First-principles data

Formula; Symmetry; Case; Method; Formation energy E_f [eV]
Au3Ag7Sn; P3m1, #156; point defect O_i (q = 0), vs. pure elements, 33 atoms/cell; MACE-MPA-0 (machine-learned potential); -0.65